Computed values

| Crystal | Symmetry | Case | Method | Result |
|---|---|---|---|---|
| A15 Ti3Au | - | (001) biaxial strain, ε∥ = +2%, ε⊥ = 0 | r²SCAN | ⟨dNN⟩ 2.642 Å; minimum first-shell distance around Ti 2.543 Å; longest Ti bond length in the first coordination shell 3.169 Å |
| WMoO6 | P2_1/m, no. 11 | (001) biaxial strain, ε∥ = +3%, ε⊥ = 0 | GGA-PBE | ⟨dNN⟩ 1.842 Å; minimum first-shell distance around Mo 1.724 Å; longest Mo bond length in the first coordination shell 1.949 Å |
| PbGePBi | R3m, no. 160 | using the PbSnPBi cell parameters | GGA-PBE | ⟨dNN⟩ 2.762 Å; mean distance between the germanium site and the 4 closest atoms 2.834 Å |
| TlI | - | sheet, +2% biaxial strain in its plane | GGA-PBE | ⟨dNN⟩ 3.310 Å; thickness t measured between outermost atomic centres 3.316 Å; minimum first-shell distance around Tl 3.310 Å; longest Tl bond length in the first coordination shell 3.612 Å |
| TiO2 | Pca21 | on the lattice of ZrO2 | GGA-PBE | ⟨dNN⟩ 1.862 Å |
| TiMoS2Se2 | P3m1, no. 156 | using the WMoS2Se2 cell parameters | PBE+D3(BJ) | ⟨dNN⟩ 2.450 Å; mean distance between the titanium site and the 6 closest atoms 2.486 Å |
| HfTiO4 | P-4m2, no. 115 | using the HfZrO4 cell parameters | GGA-PBEsol | ⟨dNN⟩ 2.004 Å; mean distance between the titanium site and the 4 closest atoms 1.984 Å |
| HfZrSe4 | C2/m, no. 12 | +6.75% shear, axes [010] and [001] | PBE+D3(BJ) | ⟨dNN⟩ 2.653 Å; minimum first-shell distance around Zr 2.659 Å; longest Zr bond length in the first coordination shell 2.714 Å |
| LiPtIn2 | Fm-3m, no. 225 | - | GGA-PBEsol | ⟨dNN⟩ 2.817 Å; unit-cell edge length a 6.506 Å; mean distance between the indium site and the 8 closest atoms 2.817 Å |
| PtCu3As2 | P-4m2 | +4.5% shear strain between [001] and [110] | LDA | ⟨dNN⟩ 2.435 Å; minimum first-shell distance around Cu 2.369 Å; longest Cu bond length in the first coordination shell 2.746 Å |
| TaMoW2 | Pmmm, no. 47 | using the TaNbW2 cell parameters | r²SCAN | ⟨dNN⟩ 2.788 Å; mean distance between the molybdenum site and the 8 closest atoms 2.795 Å |
| InGa2Al3Sb6 | P31m, no. 157 | -3.6% [0001] uniaxial strain, lateral dimensions fixed | GGA-PBE | ⟨dNN⟩ 2.661 Å; minimum first-shell distance around In 2.801 Å; longest In bond length in the first coordination shell 2.816 Å |
| CsMgBr3 | P63/mmc | on the lattice of CsCdBr3 | GGA-PBEsol | ⟨dNN⟩ 2.909 Å; mean distance between the magnesium site and the 6 closest atoms 2.684 Å |
| Fe2Pt3Ni3 | P4mm, no. 99 | (001) biaxial strain, ε∥ = +1.5%, ε⊥ = 0 | GGA-PBEsol | ⟨dNN⟩ 2.541 Å; minimum first-shell distance around Pt 2.568 Å; longest Pt bond length in the first coordination shell 2.771 Å |
| MgCdSe2 | R-3m | on the lattice of MgZnSe2 | GGA-PBEsol | ⟨dNN⟩ 2.664 Å; mean distance between the cadmium site and the 6 closest atoms 2.724 Å |
| CrPS4 | - | sheet, -1% biaxial strain in its plane | GGA-PBEsol | ⟨dNN⟩ 2.104 Å; thickness t measured between outermost atomic centres 3.679 Å; minimum first-shell distance around Cr 2.360 Å; longest Cr bond length in the first coordination shell 2.400 Å |